Calculations on Ti(OiPr)4 adsorbed on bare W(110) (0.67 intact molecules per nm²) with vdW-DF2 (remark: the same calculation in r2SCAN+rVV10 missed its lab check) yield an E$_{ads}$ (negative for stable adsorption) of -2.22 eV. Calculations on the reaction Si-O + HBr → Si-Br + H-O of one molecule with one Si-O bond in Si$_{27}$C$_{18}$O$_{45}$H$_{54}$ model of porous organosilicate glass (SiCOH) with two methyls for every three silicon atoms (at one 1.62 Å bond picked as typical, with the attacked Si bonded to 3 O and 1 C, and the leaving O to 2 Si at an angle of 141° to the bond, before the molecule comes) with r2SCAN+rVV10 (remark: the glass is a bond-switching model) yield a Bader charge on the attacked Si atom of 3.15 e and a partial charge (Bader) on the leaving O of -1.64 e.